First-principles data

Al$_5$N$_2$P$_3$ (R3m, #160) by GGA-PBEsol -> shear modulus (Hill average) 49.26 GPa, Young's modulus (Hill average) 128.0 GPa, elastic constant C11 166.9 GPa, elastic constant C12 67.57 GPa, elastic constant C13 63.38 GPa, elastic constant C33 249.1 GPa
CoGa$_2$Mn$_3$W$_2$ (I4mm, #107) by MACE-MPA-0 (machine-learned potential) -> shear modulus (Hill average) 74.32 GPa, Young's modulus (Hill average) 192.3 GPa, highest zone-centre vibration of the computed cell 217.9 cm⁻¹, Poisson's ratio (Hill average) 0.294, longitudinal speed of sound in a polycrystal 4.657 km/s, transverse speed of sound in a polycrystal 2.517 km/s
Sb$_4$Se$_5$Te (Cm, #8) by LDA -> shear modulus (Hill average) 27.78 GPa, Young's modulus (Hill average) 68.84 GPa, Poisson's ratio (Hill average) 0.239, longitudinal speed of sound in a polycrystal 3.589 km/s, transverse speed of sound in a polycrystal 2.102 km/s
Cu$_2$MgZn$_3$ (P6/mmm, #191) by PET-OMAD-S (machine-learned potential) -> shear modulus (Hill average) 49.95 GPa, Young's modulus (Hill average) 127.2 GPa, elastic constant C11 151.9 GPa, elastic constant C12 58.99 GPa, elastic constant C13 57.39 GPa, elastic constant C33 196.4 GPa
CuSn$_2$ (Fm-3m, #225) by PET-OMAD-S (machine-learned potential) -> shear modulus (Hill average) 16.26 GPa, Young's modulus (Hill average) 45.37 GPa, elastic constant C11 113.2 GPa, elastic constant C12 51.72 GPa, elastic constant C44 10.30 GPa, Poisson's ratio (Hill average) 0.395
Sr2Ag2NiO2Se2 (I4/mmm) by PET-OMat-S (machine-learned potential) -> shear modulus (Hill average) 33.93 GPa, Young's modulus (Hill average) 87.10 GPa, elastic constant C11 126.2 GPa, elastic constant C12 66.76 GPa, elastic constant C13 44.01 GPa, elastic constant C33 74.61 GPa
ScSr$_2$ (R-3m, #166) by PET-MAD-S 1.6 (machine-learned potential) -> shear modulus (Hill average) 6.82 GPa, Young's modulus (Hill average) 18.00 GPa, elastic constant C11 26.24 GPa, elastic constant C12 17.71 GPa, elastic constant C13 3.84 GPa, elastic constant C33 47.30 GPa
AuHfNbTa (I4/mmm, #139) by PET-OMat-S (machine-learned potential) -> shear modulus (Hill average) 49.66 GPa, Young's modulus (Hill average) 134.4 GPa, highest zone-centre vibration of the computed cell 202.9 cm⁻¹, energy of mixing from Ta2NbAu and Hf2NbAu in the P4/mmm structure -10.44 meV/atom, Poisson's ratio (Hill average) 0.353, longitudinal speed of sound in a polycrystal 3.916 km/s
ClI$_3$S$_4$Sb$_4$ (Cm, #8) by PET-OMat-S+D3(BJ) (machine-learned potential) -> shear modulus (Hill average) 10.86 GPa, Young's modulus (Hill average) 28.18 GPa, Poisson's ratio (Hill average) 0.298
N$_4$TiVW$_2$ (Amm2, #38) by PET-OMAD-S (machine-learned potential) -> shear modulus (Hill average) 212.3 GPa, Young's modulus (Hill average) 524.3 GPa, Poisson's ratio (Hill average) 0.235, longitudinal speed of sound in a polycrystal 7.320 km/s, transverse speed of sound in a polycrystal 4.309 km/s, elastic Debye temperature 671.6 K
HgNi$_2$Pt$_8$Zn (I4/mmm, #139) by SevenNet-0 (machine-learned potential) -> shear modulus (Hill average) 34.30 GPa, Young's modulus (Hill average) 96.33 GPa, highest zone-centre vibration of the computed cell 206.8 cm⁻¹, energy of mixing from Pt4NiZn and Pt4NiHg in the P4/mmm structure 14.10 meV/atom, Poisson's ratio (Hill average) 0.404, longitudinal speed of sound in a polycrystal 3.490 km/s
Cu$_2$GeS$_2$Te (Imm2, #44) by PBEsol+D3(BJ) -> shear modulus (Hill average) 28.48 GPa, Young's modulus (Hill average) 76.09 GPa, Poisson's ratio (Hill average) 0.336, longitudinal speed of sound in a polycrystal 4.631 km/s, transverse speed of sound in a polycrystal 2.302 km/s
CaIr$_4$Y (F-43m, #216) by PET-MAD-S 1.6 (machine-learned potential) -> shear modulus (Hill average) 69.86 GPa, Young's modulus (Hill average) 185.6 GPa, elastic constant C11 252.2 GPa, elastic constant C12 144.0 GPa, elastic constant C44 82.89 GPa, Poisson's ratio (Hill average) 0.328
Ga$_3$In$_2$N$_4$Sb (R3m, #160) by PET-MAD-S 1.6 (machine-learned potential) -> shear modulus (Hill average) 26.33 GPa, Young's modulus (Hill average) 70.41 GPa, elastic constant C11 171.9 GPa, elastic constant C12 75.90 GPa, elastic constant C13 19.13 GPa, elastic constant C33 111.1 GPa
CrFeF6 (R-3) by GGA-PBEsol (remark: not the ground state) -> shear modulus (Hill average) 35.01 GPa, Young's modulus (Hill average) 70.11 GPa, highest zone-centre vibration of the computed cell 510.4 cm⁻¹, largest spin moment on one atom 4.002 μB, energy of mixing from CrF3 and FeF3 in the R-3c structure -9.817 meV/atom, Poisson's ratio (Hill average) 0.001
NaKTe (F-43m) by GGA-PBEsol -> shear modulus (Hill average) 6.53 GPa, Young's modulus (Hill average) 17.31 GPa, elastic constant C11 28.21 GPa, elastic constant C12 10.75 GPa, elastic constant C44 5.36 GPa
Al$_2$AsCuTe$_2$ (I-4m2, #119) by PET-OMat-S (machine-learned potential) -> shear modulus (Hill average) 28.00 GPa, Young's modulus (Hill average) 72.05 GPa, elastic constant C11 100.6 GPa, elastic constant C12 25.84 GPa, elastic constant C13 43.33 GPa, elastic constant C33 80.41 GPa
AuNi$_2$Y$_3$ (P4/mmm, #123) by PET-OMat-S (machine-learned potential) -> shear modulus (Hill average) 32.76 GPa, Young's modulus (Hill average) 87.03 GPa, elastic constant C11 128.0 GPa, elastic constant C12 61.51 GPa, elastic constant C13 61.84 GPa, elastic constant C33 135.0 GPa
As$_2$BaCa (P-6m2, #187) by PET-OMAD-S (machine-learned potential) -> shear modulus (Hill average) 22.50 GPa, Young's modulus (Hill average) 56.82 GPa, elastic constant C11 67.69 GPa, elastic constant C12 29.43 GPa, elastic constant C13 24.38 GPa, elastic constant C33 67.57 GPa
CuRu$_2$W (Fm-3m, #225) by PET-OMat-S (machine-learned potential) -> shear modulus (Hill average) 74.06 GPa, Young's modulus (Hill average) 202.2 GPa, elastic constant C11 394.0 GPa, elastic constant C12 126.7 GPa, elastic constant C13 230.4 GPa, elastic constant C33 291.1 GPa
C$_4$CaN$_4$S$_4$Sr (C2, #5) by PET-OMAD-S (machine-learned potential) -> shear modulus (Hill average) 14.53 GPa, Young's modulus (Hill average) 35.96 GPa, Poisson's ratio (Hill average) 0.238, longitudinal speed of sound in a polycrystal 4.182 km/s, transverse speed of sound in a polycrystal 2.453 km/s, elastic Debye temperature 310.7 K
Hf$_3$O$_2$S$_2$Zr (P3m1, #156) by MACE-MPA-0 (machine-learned potential) -> shear modulus (Hill average) 58.87 GPa, Young's modulus (Hill average) 159.3 GPa, elastic constant C11 260.7 GPa, elastic constant C12 138.6 GPa, elastic constant C13 153.4 GPa, elastic constant C33 214.8 GPa
β-O$_3$Te by GGA-PBEsol -> shear modulus (Hill average) 100.5 GPa, Young's modulus (Hill average) 224.9 GPa, elastic constant C11 200.2 GPa, elastic constant C12 -17.62 GPa, elastic constant C13 82.54 GPa, elastic constant C33 259.4 GPa
K2Li2HfSe4 (C2/m) by PET-OMat-S (machine-learned potential) -> shear modulus (Hill average) 18.79 GPa, Young's modulus (Hill average) 46.85 GPa, Poisson's ratio (Hill average) 0.247, longitudinal speed of sound in a polycrystal 3.574 km/s, transverse speed of sound in a polycrystal 2.072 km/s, elastic Debye temperature 235.0 K
BiRuSe (P2$_1$/c, #14) by PET-OMAD-S (machine-learned potential) -> shear modulus (Hill average) 65.62 GPa, Young's modulus (Hill average) 164.9 GPa, Poisson's ratio (Hill average) 0.257, longitudinal speed of sound in a polycrystal 4.392 km/s, transverse speed of sound in a polycrystal 2.512 km/s, elastic Debye temperature 302.6 K
Zr4AuInN2 (P-6m2) by MACE-MPA-0 (machine-learned potential) -> shear modulus (Hill average) 61.60 GPa, Young's modulus (Hill average) 162.3 GPa, elastic constant C11 228.7 GPa, elastic constant C12 97.47 GPa, elastic constant C13 112.8 GPa, elastic constant C33 228.8 GPa
HgMgO$_2$ (R-3m, #166) by MACE-MPA-0 (machine-learned potential) -> shear modulus (Hill average) 29.75 GPa, Young's modulus (Hill average) 80.15 GPa, elastic constant C11 127.8 GPa, elastic constant C12 39.74 GPa, elastic constant C13 45.19 GPa, elastic constant C33 341.6 GPa
AlAs$_3$Ga$_4$N$_2$ (R3m, #160) by PET-OMat-S (machine-learned potential) -> shear modulus (Hill average) 39.82 GPa, Young's modulus (Hill average) 102.4 GPa, elastic constant C11 127.1 GPa, elastic constant C12 53.38 GPa, elastic constant C13 44.47 GPa, elastic constant C33 182.4 GPa
N$_2$TaZn (P4/mmm, #123) by PET-OMat-S (machine-learned potential) -> shear modulus (Hill average) 132.3 GPa, Young's modulus (Hill average) 341.8 GPa, elastic constant C11 465.1 GPa, elastic constant C12 166.2 GPa, elastic constant C13 175.9 GPa, elastic constant C33 492.9 GPa
TaMo7 (P4/mmm) by MACE-MPA-0 (machine-learned potential) -> shear modulus (Hill average) 109.2 GPa, Young's modulus (Hill average) 292.9 GPa, elastic constant C11 440.2 GPa, elastic constant C12 281.4 GPa, elastic constant C13 201.2 GPa, elastic constant C33 533.0 GPa
Lu$_4$S (R-3m, #166) by MACE-MPA-0 (machine-learned potential) -> shear modulus (Hill average) 22.38 GPa, Young's modulus (Hill average) 59.32 GPa, elastic constant C11 100.7 GPa, elastic constant C12 32.44 GPa, elastic constant C13 32.63 GPa, elastic constant C33 112.8 GPa
Ru$_2$VZr (P4/mmm, #123) by PET-OMat-S (machine-learned potential) -> shear modulus (Hill average) 57.16 GPa, Young's modulus (Hill average) 156.3 GPa, elastic constant C11 329.6 GPa, elastic constant C12 112.5 GPa, elastic constant C13 162.3 GPa, elastic constant C33 242.6 GPa